Calculated properties

Si-substituted Pca2₁ ZrO$_2$, 6.25% of cation sites, (001) film, -2% biaxial strain, Zr$_{30}$Si$_2$O$_{64}$ SQS cell, homogeneous polarization switching via Pbcm with O crossing the cation planes
functional: r²SCAN+rVV10
average anion displacement relative to the cations: 0.802 angstrom
path-averaged Z* per anion: -1.99 e

NiSi2 (space group Fm-3m), free-standing 0.62 nm thick (111) film, 6 atomic layers, both faces Si-terminated and cut 0.78 Å above the next Ni layer, with 8 F atoms/nm² adsorbed in an ordered layer on the top face, 300 K, current along [1-21]
functional: PBEsol on rescaled r²SCAN geometries
remark: not checked against measurements
conductance per unit width in the ballistic limit: 5.67 G₀/nm
ballistic conductance per unit area: 0.706 ×10¹⁵ S/m²
specific ballistic conductance (G/A) divided by its bulk value: 1.16
ratio of electrical conductivity to that of the bulk for a common constant relaxation time: 1.20

normal spinel magnesium aluminate, As substituting for O (AsO)
functional: hybrid DFT (HSE06)
shortest As–O bond length, q = +3: 1.92 angstrom
As dopant offset from the lattice site at q = +3: 1.08 angstrom
shortest As–Mg bond length, q = +2: 2.52 angstrom
As dopant offset from the lattice site at q = +2: 0.76 angstrom
shortest As–Mg bond length, q = +1: 2.40 angstrom
As dopant offset from the lattice site at q = +1: 0.65 angstrom

α-AlF$_3$(01$\bar{1}$2) with an added AlF$_3$ monomer, reaction Al* + F* + Hhfac(g) → Al(hfac)* + HF(g) at the added Al atom (originally bonded to 5 F), 1.92 nm² surface cell
functional: r²SCAN+rVV10
remark: not checked against measurements; a state may be metastable
reaction energy of the ligand's uptake: -0.66 eV

interstitially incorporated Mg in amorphous InGaZnO$_4$, charge: +2, configurational average over supercells
functional: DFT (r2SCAN)
remark: not checked against measurements; a learned potential made the glass
migration energy barrier to a distance of 10 Å, referenced to the lowest site: 2.41 eV

ZnInGaO4 (space group R3m), Sn on Ga's site, ordered model, charge +1, no free-carrier scattering, 1e20 defects/cm³, averaged over directions
functional: r²SCAN + T-matrix and Boltzmann transport
remark: this method missed its lab check on dopants that give free carriers; the defect's scattering is probably a little low; the real, disordered material conducts heat much less well; probably a little high, from the phonon mesh
phonon thermal conductivity degradation (T = 300 K): 6.6 %
1/κ$_{defective}$ − 1/κ$_{pristine}$ at 300 K: 2.8 m K/kW

tetragonal AgPt$_5$Si (space group P4/mmm, #123)
functional: LAK
remark: not checked against measurements
ρ₀λ product along a (constant mean free path approximation): 8.81 ×10⁻¹⁶ Ω m²
ρ₀λ product along c (constant mean free path approximation): 7.97 ×10⁻¹⁶ Ω m²
direction-averaged ρ₀λ product (constant mean free path approximation): 8.51 ×10⁻¹⁶ Ω m²

aqueous species Fe(NH$_3$)(OH)(H$_2$O)$_4$²⁺, high-spin octahedral, S = 5/2
functional: ωB97M-V/SMD//B3LYP-D4 with 12 explicit outer waters
total intrinsic atomic orbital (IAO) charge on the outer waters: 0.54 e

aqueous cleavage of the Si-O bond of Si-OH at a corner of the cage Si4O6, whose other corners bear H (a cluster model of SiO2) by F⁻, associative attack at 1 molar etchant, with 3 more water molecules included explicitly
functional: LC-ωPBE-D3(BJ)/SMD//B3LYP-D4
remark: this method missed its lab check
G(INT3, adduct) − G(separated reactants) at 25 °C: 19.8 kJ/mol
Gibbs free energy of the fourth transition state (Si-O bond cleavage) relative to the separated reactants at 25 °C: 28.0 kJ/mol

adsorbate-free GaAs(110), etch step HCl(g) → Cl (on 1 Ga) + H (on 1 As) (HCl splitting its H-Cl bond, starting over Ga and As), 1.35 nm² surface cell
functional: RPBE//r²SCAN+rVV10
remark: not checked against measurements; a barrierless path may exist; a lower path may exist
barrier height ΔE‡ above the adsorbed pre-reaction complex: 0.47 eV
transition state energy E$_{TS}$ referenced to the free reactants: 0.56 eV
reverse barrier: 1.29 eV
largest energy rise from any state to a later one on the reaction profile (overall barrier): 0.56 eV

Ga,Ta-codoped polar orthorhombic ZrO$_2$ (Pca2₁) with 3.12% Ga and 3.12% Ta on the cation sites, stress-free, single Zr$_{30}$GaTaO$_{64}$ special quasirandom structure, collective polarization reversal through the nonpolar tetragonal intermediate
functional: HSE06 on r²SCAN+rVV10 geometries
calculated band gap E$_g$ (at the transition state): 5.5 eV

a 6-atom Al cluster on monolayer WSe2, unreacted with the surface
functional: DFT (PBEsol)
remark: the same calculation in r2SCAN+rVV10 missed its lab check; the flat form isn't level
energy of the heaped or upright form less the flat-lying form: -1.01 eV